DFT results

With r2SCAN meta-GGA, we obtain for orthorhombic OsZnSi (Fdd2) a modulus of rigidity of 102 GPa and a Young modulus of 267 GPa.

With r2SCAN+U, we obtain for Co2Ge3TaO12 (Cmm2) a net magnetic moment μ of 0.00 μ_B/atom.

With r2SCAN meta-GGA, we obtain for monoclinic HfGeO4 (P21/c) a bulk modulus B_0 of 168 GPa. As measured, HfGeO4 (I41/a) has a bulk modulus of 242 GPa.

Calculations on the (001) face of tetragonal Sr3Ca4O5(O2)2 (I4/mmm) with r2SCAN meta-GGA yield a surface formation energy of 0.25 J/m².

Calculations on AlB4C6N2 (Amm2) with r2SCAN meta-GGA yield a formation enthalpy of -0.31 eV per atom.

Calculations on triclinic NaBi3Ge5O14(SO4) (P1) with r2SCANh yield a formation enthalpy of -1.60 eV per atom.

Calculations on trigonal Ta7Pb2C6 (P-3m1) with r2SCAN meta-GGA yield a net magnetic moment μ of 0.00 μ_B/atom.

With r2SCAN+rVV10, we obtain for monoclinic NaV3O8 (P21/m) a net magnetic moment μ of 0.00 μ_B/atom.

With r2SCAN+rVV10, we obtain for cubic Ca4Se3S (Pm-3m) a V/N of 25.1 Å3/atom.

Calculations on the (110) face of tetragonal RhTiVO6 (P42nm) with r2SCAN+U yield a valence band maximum below the vacuum level of 6.42 eV.

With r2SCAN+rVV10, we obtain for the (190) face of orthorhombic Rh3SbTe2 (Cmcm) (remark: perhaps lowered by a distortion) a surface formation energy of 0.91 J/m².

With r2SCAN meta-GGA, we obtain for the (001) face of orthorhombic W5Ni6Pd7 (Pmmm) (nonmagnetic calculation) a surface formation energy of 1.95 J/m².

Calculations on monoclinic Ta5Nb3C4 (P21/m) with r2SCAN meta-GGA yield a volumetric mass density of 12.27 g/cm3, an energy above the lowest-energy combination of other phases of 6 meV atom⁻¹, an energy of cohesion of 8.12 eV per atom and a Fermi-level density of states of 0.24 per eV per atom.

Calculations on tetragonal VSbO5 (P41212) with HSE06 hybrid DFT yield a computed electronic band gap of 3.61 eV.

With r2SCAN+U, we obtain for triclinic Ba7BiCu4Ir4O24 (P1) a volumetric mass density of 8.01 g/cm3 and an energy above the lowest-energy combination of other phases of 27 meV atom⁻¹.

Calculations on Be2SnSiN4 (Pc) with r2SCAN meta-GGA (remark: with spin-orbit coupling) yield an energy above the lowest-energy combination of other phases of 52 meV atom⁻¹.

Calculations on cubic PdGe4O4 (F-43m) with r2SCAN+rVV10 yield a formation enthalpy of -1.01 eV per atom.

With r2SCAN meta-GGA, we obtain for tetragonal BaSrCa4Ru8Si8 (P4mm) a bulk modulus B_0 of 49 GPa.

With r2SCAN meta-GGA, we obtain for orthorhombic Ag16Hg7AlRuSi7O32 (Cmm2) a formation enthalpy of -1.21 eV per atom.

With r2SCAN+rVV10, we obtain for trigonal Ba2MgCl6 (P-3) a bulk modulus B_0 of 38 GPa.

Calculations on tetragonal Sc2P3N7 (P-421m) with r2SCAN meta-GGA yield a volumetric mass density of 3.74 g/cm3, an energy above the lowest-energy combination of other phases of -212 meV atom⁻¹ and an energy of cohesion of 5.53 eV per atom.

With HSE06 hybrid DFT, we obtain for monoclinic BeSi2CN2 (Cm) a computed smallest direct band-gap energy E_g,dir of 3.72 eV, a volumetric mass density of 3.26 g/cm3 and an energy above the lowest-energy combination of other phases of 49 meV atom⁻¹.

With r2SCAN meta-GGA, we obtain for orthorhombic Y3Cu4Si4 (Immm) a formation enthalpy of -0.68 eV per atom.

Calculations on the (311) face of cubic CaLu2O4 (Fd-3m) with r2SCAN meta-GGA yield a surface formation energy of 1.45 J/m².